Calculations on a defect pair of a missing C atom and vanadium replacing Si in 4H-SiC (space group P6_3mc, #186) (4H polytype, charge +2, spin 1/2, on the hexagonal site of C and the quasi-cubic site of Si, about Cs symmetry, nucleus: Si with 4 C at 1.87 to 1.89 Å, 3.11 Å from the atom with the most spin, mean of 2 alike) with PBEsol on HSE06 geometries yield a net spin on the atom (in its Voronoi cell) of 0.007 electrons.
Calculations on a defect pair of a missing O atom and Nb replacing Hf (v_O–Nb_Hf) in m-HfO2 (charge -2, spin 1/2, on the O site with 4 Hf at a mean 2.20 Å, about C1 symmetry, nucleus: Nb with 6 O at 2.08 to 2.36 Å, part of the defect and with the most spin) with PBEsol on HSE06 geometries yield a net spin on the atom (in its Voronoi cell) of 0.652 electrons.
With HSE06, we obtain for a defect pair of a missing O atom and Ga replacing Hf (v_O–Ga_Hf) in ordered Hf0.5Zr0.5O2 (space group Pc, #7) (polar orthorhombic phase, Hf and Zr in alternate (001) planes, charge -2, spin 1/2, on the O site with 2 Hf and 1 Zr at a mean 2.11 Å, about C1 symmetry, nucleus: Hf with 6 O at 2.03 to 2.33 Å, 3.3 Å from the atom with the most spin) a net spin on the atom (in its Voronoi cell) of 0.100 electrons, a net s spin on the atom (in its PAW sphere) of 0.001 electrons, a net p spin on the atom (in its PAW sphere) of 0.001 electrons and a net d spin on the atom (in its PAW sphere) of 0.075 electrons.
Calculations on a defect pair of a missing O atom and Al replacing Si (v_O–Al_Si) in hafnon (HfSiO4) (charge 0, spin 1/2, about Cs symmetry, nucleus: Hf with 8 O at 2.11 to 2.28 Å, 3.63 Å from the atom with the most spin) with r²SCAN on HSE06 geometries yield a net spin on the atom (in its Voronoi cell) of 0.007 electrons.
With r²SCAN on HSE06 geometries, we obtain for a defect pair of the O self-interstitial and Hf replacing Zr (O_i–Hf_Zr) in monoclinic ZrO2 (space group P2_1/c, #14) (charge +1, spin 1/2, about C1 symmetry, nucleus: Hf with 8 O at 2.04 to 2.81 Å, part of the defect, 2.81 Å from the atom with the most spin) (remark: this charge is never the stable one) a net spin on the atom (in its Voronoi cell) of -0.001 electrons.
With HSE06, we obtain for Co replacing Si (Co_Si) in zinc-blende Si0.5Ge0.5 (space group F-43m, #216) (an ordered alloy, charge 0, spin 1/2, about C3v symmetry, nucleus: Ge with 4 Si at 2.39 to 2.40 Å, 6.05 Å from the atom with the most spin, mean of 3 alike) (remark: may be spin-contaminated) a net spin on the atom (in its Voronoi cell) of 0.009 electrons, a net s spin on the atom (in its PAW sphere) of 0.001 electrons and a net p spin on the atom (in its PAW sphere) of 0.004 electrons.
Calculations on a defect pair of a substitutional Bi atom and a substitutional Au atom (Bi_Si–Au_Si) in Si-I (charge -1, spin 1/2, about C1 symmetry, nucleus: Si with 3 Si at 2.32 to 2.36 Å and 1 Au at 2.38 Å, with the most spin) with HSE06 yield a net spin on the atom (in its Voronoi cell) of 0.205 electrons, a net s spin on the atom (in its PAW sphere) of 0.013 electrons, a net p spin on the atom (in its PAW sphere) of 0.077 electrons and a net d spin on the atom (in its PAW sphere) of 0.001 electrons.
With DD-PBE0 on HSE06 geometries, we obtain for Hg on Ga's site in zinc-blende GaP (space group F-43m) (charge 0, spin 1/2, about Cs symmetry, nucleus: Ga with 4 P at 2.34 to 2.37 Å, 2.34 Å from the atom with the most spin, mean of 2 alike) (remark: probably depends on the cell's size; sensitive to the k-mesh) a net spin on the atom (in its Voronoi cell) of 0.004 electrons.
With r²SCAN on HSE06 geometries, we obtain for Cr replacing Ge (Cr_Ge) in rutile GeO2 (charge 0, spin 1, about D2h symmetry, nucleus: Ge with 6 O at 1.86 to 1.91 Å, 2.87 Å from the atom with the most spin, mean of 2 alike) a net spin on the atom (in its Voronoi cell) of 0.009 electrons.
Calculations on a defect pair of Si replacing La and N replacing O (Si_La–N_O) in A-La2O3 (charge -1, spin 1/2, on the O site with 4 La at a mean 2.39 Å, about C1 symmetry, nucleus: La with 7 O at 2.40 to 2.91 Å, 3.81 Å from the atom with the most spin) with DD-PBE0 on HSE06 geometries (remark: this charge is never the stable one; the cell is far too small for this state) yield a net spin on the atom (in its Voronoi cell) of 0.123 electrons.